Hf5ZrC4N2 (C2/m) by r2SCAN meta-GGA → lattice parameter a 16.95 Å, length of lattice vector b 3.260 Å, unit-cell parameter c 5.647 Å, calculated density 11.96 g/cm3, average nearest-neighbour interatomic distance 2.277 Å, lattice parameter β (conventional cell) 109.5 degrees
VNbO5 (P4/nmm, no. 129), under uniaxial strain of -1% in the [001] direction by r2SCAN meta-GGA → lattice parameter a 6.785 Å, unit-cell parameter c 4.047 Å, calculated density 3.989 g/cm3, average nearest-neighbour interatomic distance 1.728 Å, minimum first-shell distance around V 1.709 Å, largest V–ligand distance in the first coordination shell 1.709 Å
AlWO4 (Cmmm, no. 65), under uniaxial strain of +0.75% in the [010] direction by r2SCAN meta-GGA → lattice parameter a 6.332 Å, length of lattice vector b 6.685 Å, unit-cell parameter c 2.819 Å, calculated density 7.649 g/cm3, average nearest-neighbour interatomic distance 1.900 Å, minimum first-shell distance around Al 1.890 Å; vs expt.: unstrained AlWO4 (C2/m): density = 7.69 g/cm³ (single crystal)
SbS2 (C2/m, no. 12), (001) in-plane biaxial strain of +1.5% by r²SCAN+D3(BJ) → lattice parameter a 15.50 Å, length of lattice vector b 3.961 Å, unit-cell parameter c 11.50 Å, calculated density 4.285 g/cm3, average nearest-neighbour interatomic distance 2.332 Å, minimum first-shell distance around S 2.060 Å
PtCo8Nb3 (P3m1, no. 156), external pressure of 12 GPa by DFT (PBEsol) → lattice parameter a 4.603 Å, unit-cell parameter c 7.530 Å, calculated density 11.36 g/cm3, average nearest-neighbour interatomic distance 2.401 Å
Ba2Lu2O5 (P4/mmm) by HSE06 hybrid DFT → lattice parameter a 4.311 Å, unit-cell parameter c 8.357 Å, calculated density 7.531 g/cm3, average nearest-neighbour interatomic distance 2.306 Å
PdPbI6 (R-3m), +1.5% biaxial strain in the (0001) plane by r2SCAN meta-GGA → lattice parameter a 12.54 Å, unit-cell parameter c 7.701 Å, calculated density 5.108 g/cm3, average nearest-neighbour interatomic distance 2.801 Å, minimum first-shell distance around I 2.739 Å, largest I–ligand distance in the first coordination shell 2.739 Å
RuNb3 (Pm-3n, no. 223), under uniaxial strain of +0.5% in the [111] direction by r2SCAN meta-GGA → lattice parameter a 5.144 Å, calculated density 9.270 g/cm3, average nearest-neighbour interatomic distance 2.646 Å, minimum first-shell distance around Nb 2.572 Å, largest Nb–ligand distance in the first coordination shell 3.160 Å, average strain perpendicular to the loading direction -0.187 %
In (indium) (Pa-3, no. 205) by DFT (PBEsol) → lattice parameter a 5.940 Å, calculated density 7.278 g/cm3, average nearest-neighbour interatomic distance 3.173 Å; vs expt.: In (distorted fcc, I4/mmm): density = 7.3 g/cm³
In8Zn (I4/mmm, no. 139), external pressure of 2 GPa by r2SCAN meta-GGA → lattice parameter a 9.870 Å, unit-cell parameter c 4.438 Å, calculated density 7.558 g/cm3, average nearest-neighbour interatomic distance 3.169 Å, mean bond length between the Zn site and its 12 nearest neighbours 3.182 Å
Pt2NiCo21 (Immm, no. 71), external pressure of 3 GPa by DFT (PBEsol) → lattice parameter a 4.959 Å, length of lattice vector b 6.996 Å, unit-cell parameter c 14.88 Å, calculated density 10.85 g/cm3, average nearest-neighbour interatomic distance 2.448 Å, minimum first-shell distance around Ni 2.422 Å
Pt3RuZr2Si4 (P-4m2, no. 115) by r2SCAN meta-GGA → lattice parameter a 3.915 Å, unit-cell parameter c 10.44 Å, calculated density 10.18 g/cm3, average nearest-neighbour interatomic distance 2.497 Å, minimum first-shell distance around Zr 2.911 Å, largest Zr–ligand distance in the first coordination shell 3.132 Å